r2SCAN-D4//PBE0-D3(BJ) predicts that the gas-phase reaction [In(OSiMe3)3]2 → 2 In(OSiMe3)3 (remark: not checked against measurements) has a dissociation enthalpy at 298 K of 257.3 kJ/mol.
HSE predicts that wurtzite GaN with Ca on 16.7% of the cation sites and Hf on 16.7% of the cation sites (stress-free, one quasi-random Ga32Ca8Hf8N48 cell) (remark: this method missed its lab check) has a calculated band gap (counting any defect levels) of 2.4 eV.